ScInO$_{3}$ (R32), $\mathrm{Sc_{In}}^{0}$, 40-atom host supercell, chemical potentials taken from the elemental phases
functional: DFT-PBEsol
defect formation enthalpy ΔH$_{f}$: -4.98 eV

WRuO$_{4}$ (Cmmm)
functional: PET-MAD-S 1.6 (machine-learned potential)
remark: without LO-TO splitting
highest Γ-point phonon frequency: 721 cm⁻¹